First-principles data

| Crystal | Symmetry | System | Method | Remark | Result |
|---|---|---|---|---|---|
| tetragonal RbAgCdTe₂ | I4̄m2 | - | DD-r2SCANH | - | theoretical energy band gap 1.99 eV |
| orthorhombic HfW₂N | Cmmm | - | HSE06 hybrid DFT | without LO-TO splitting | maximum zone-center phonon frequency (no LO-TO splitting) 602 cm^-1 |
| cubic Ba₂HfPtO₆ | Fm3̄m | - | MACE-MPA-0 (machine-learned potential) | - | G_Hill 84.26 GPa; Hill Young's modulus EH 215.9 GPa; highest Gamma-point phonon wavenumber of the calculated cell 715.2 cm^-1; Hill-averaged Poisson ratio 0.281; vL (polycrystal) 5.626 km s⁻¹; polycrystalline transverse sound velocity 3.105 km s⁻¹ |
| orthorhombic ZrTa₃Si₂Ge₂Te₄ | Fmm2 | - | HSE12s | - | electronic DOS in a window of about ±0.4 eV centered on the Fermi energy 0.324 states/eV per atom |
| tetragonal Ba₂Li₂CoO₂Se₂ | I4/mmm | - | r2SCAN meta-GGA | doubtful: the cell isn't fully relaxed | E_f -1.89 eV atom⁻¹ |
| trigonal In₂B₂NSb₃ | P3m1 | - | HSE06 hybrid DFT | - | theoretical energy band gap 0.00 eV |
| orthorhombic TaVGa₂ | Amm2 | biaxially strained by +1.6% in the (001) plane, cell otherwise fixed | DFT (PBEsol) | without LO-TO splitting | maximum zone-center phonon frequency (no LO-TO splitting) 295 cm^-1 |
| Hf2H4SeS3 | Cm | - | r2SCAN+D3(BJ) | doubtful: the cell may not be fully relaxed | highest Gamma-point phonon wavenumber of the calculated cell 4360 cm^-1 |
| ScAlN2 | R3m | -2% biaxial strain in the (11-20) plane | CHGNet 0.3.0 (machine-learned potential) | - | strain energy per atom 6.886 meV/atom; mean in-plane stress (negative in compression) -4.274 GPa |
| tetragonal Ti₂VBi | P4/mmm | - | HSE12s | - | theoretical energy band gap 0.00 eV |
| cubic ScAgCd₂ | Fm3̄m | biaxially strained by +1.6% in the (111) plane, cell otherwise fixed | r2SCAN meta-GGA | - | mean nearest-neighbour distance 2.939 angstrom; shortest bond length from Cd to its first coordination sphere 2.934 angstrom; longest Cd–neighbour distance in the first coordination sphere 2.990 angstrom |
| MgGeAs2 | I-42d | - | DFT-LDA | - | cell volume per atom 24.1 Å3/atom |
| Sc4Te5Se | C2 | - | r2SCAN meta-GGA | - | direction-averaged hole mass mh (harmonic mean) 0.221 m₀; excess enthalpy over a mechanical mixture of R3̄c Sc₂Se₃ and R3̄c Sc₂Te₃ 14.07 meV/atom |
| monoclinic BiSO₃F | P2₁/m | - | DFT (PBEsol) | - | average ε∞ 3.649; mean long-wavelength refractive index 1.910 |
| rhombohedral Ca₂Rh₃Mg | R3̄m | - | HSE06 hybrid DFT | - | lowest optical phonon frequency at Γ (imaginary shown as negative) 64.91 cm^-1 |
| monoclinic LiSO₃F | C2/m | biaxially strained by +1.5% in the (001) plane, cell otherwise fixed | DD-RSH-CAM | - | theoretical energy band gap 12.02 eV |
| rhombohedral Na₃ZnF₆ | R3 | - | r2SCAN meta-GGA | - | mass density 3.247 g/cm³; mean nearest-neighbour distance 2.032 angstrom; a-axis lattice constant 5.557 angstrom; c lattice constant 14.25 angstrom; mean distance d_avg of the 6 nearest atoms from the Zn site 1.944 angstrom |
| GaB4P4Sb | I-4 | - | DFT (PBEsol) | - | direction-averaged hole mass mh (harmonic mean) 0.358 m₀; G_Hill 111.5 GPa; Hill Young's modulus EH 262.1 GPa; elastic tensor component C11 264.0 GPa; elastic tensor component C12 58.29 GPa; elastic tensor component C13 78.67 GPa |
| tetragonal CsRbK₂S₂ | P4mm | - | r2SCAN meta-GGA | - | direction-averaged hole mass mh (harmonic mean) 1.831 m₀ |
| RbMgH2Cl | P4/mmm | - | HSE06 hybrid DFT | - | cell volume per atom 18.7 Å3/atom |
| orthorhombic VPd | Pmma | - | DFT-LDA | - | electronic DOS in a window of about ±0.2 eV centered on the Fermi energy 1.224 states/eV per atom; average vF 2.737 10⁵ m/s |
| trigonal CoPdNi₄ | P3m1 | ε_[112̄0] = -1.2%, uniaxial | DFT-LDA | - | magnetization M 0.73 μ_B/atom |
| tetragonal VPtAl₂ | P4/mmm | - | HSE06 hybrid DFT | - | incompressibility 182 GPa |
| tetragonal CsMg₄PAs₂ | P4/mmm | pressurized to 4.5 GPa | MACE-MPA-0 (machine-learned potential) | - | cell volume per atom 23.3 Å3/atom |
| orthorhombic CaLa₂AgAl₃Ge₂ | Amm2 | - | AM05 | - | theoretical energy band gap 0.00 eV |
| monoclinic Ta₁₀MoW | C2/m | - | EAM (force field) | - | G_Hill 77.26 GPa; Hill Young's modulus EH 206.2 GPa; highest Gamma-point phonon wavenumber of the calculated cell 200.5 cm^-1; excess enthalpy over a mechanical mixture of P2/m Ta₅Mo and P2/m Ta₅W 0.579 meV/atom; Hill-averaged Poisson ratio 0.334; vL (polycrystal) 4.341 km s⁻¹ |
| orthorhombic ScGa₂AlN₄ | Amm2 | ε_[100] = -0.75%, uniaxial | DFT (PBEsol) | - | strain energy per atom 0.573 meV/atom; axial stress under uniaxial loading (tensile positive) -1.819 GPa |
| monoclinic YAgTe₂ | C2/m | - | r2SCANh | - | theoretical lowest direct bandgap 1.957 eV |
| tetragonal VNi | P4/nmm | - | DFT (PBEsol) | - | electronic DOS in a window of about ±0.4 eV centered on the Fermi energy 0.948 states/eV per atom; highest Gamma-point phonon wavenumber of the calculated cell 317.2 cm^-1 |
| tetragonal TlInSeCl₆ | I4̄ | - | TM | - | electron effective mass m* 0.50 m₀ |
| double perovskite NaLa₂TaO₆ | - | ε_[100] = +3%, uniaxial | DFT (PBEsol) | - | cell volume per atom 13.8 Å3/atom |
| tetragonal Rb₂PoCl₆ | I4/m | - | HSE06 hybrid DFT | without LO-TO splitting | maximum zone-center phonon frequency (no LO-TO splitting) 289 cm^-1 |